Simulation summary

DFT (r2SCAN) run on Pb2Mg2As2O8ClF (space group C2, monoclinic) finished: electron effective mass = 1.33 electron masses
hybrid DFT (HSE06) run on CsBeF3 (space group P2_12_12_1, orthorhombic), (100) slab, 9.6-Å-thick slab finished: ionization energy = 8.37 eV
DFT (r2SCAN) run on Al2GaB3N6 (space group P31m, trigonal), (10-10) slab, 12.8-Å-thick slab finished: surface energy = 0.92 J/m²
rVV10 run on CoCl3 (space group P-31m, trigonal), two-dimensional crystal, 3-layer slab finished: cleavage energy = 0.29 J/m²
DFT (r2SCAN) run on VCr (space group Cmmm, orthorhombic), (010) slab, 4.1-Å-thick slab finished: density of states within about 0.2 eV of the Fermi level = 1.550 states/eV per atom
r2SCAN+rVV10 run on ZrCo4Ge6 (space group I-42m, tetragonal) finished: formation energy = -0.22 eV per atom
HSE12+SOC run on Y5Ir2, (001) film, about 7 Å thick, with Ru for the outermost Ir finished: computed band gap = 0.00 eV
hybrid DFT (HSE06) run on Sc4AuGa3 (space group Pmm2, orthorhombic) finished: density of states within about 0.4 eV of the Fermi level = 0.556 states/eV per atom
DFT (PBEsol) run on V2NAs (space group P6_3/mmc, hexagonal) finished: computed band gap = 0.00 eV
DFT (r2SCAN) run on TaNbAsP (space group Cc, monoclinic), neutral vacant Nb site (Va_{Nb}) (site 1 of 2), 32 atoms per supercell finished: mean outward shift of the defect site's first shell of neighbours = -0.041 Å, largest shift of a host atom = 0.098 Å
HSEsol run on Nb2W3Si3C8 (space group P3m1, trigonal), In-for-Nb substitution (In_{Nb}) (site 1 of 2), 12.5% In substitution finished: density of states within about 0.4 eV of the Fermi level = 0.322 states/eV per atom
DFT (r2SCAN) run on Mg4Pd5Cu (space group P4/mmm, tetragonal), (110) slab, 8.9-Å-thick slab (remark: doubtful) finished: density of states within about 0.2 eV of the Fermi level = 0.388 states/eV per atom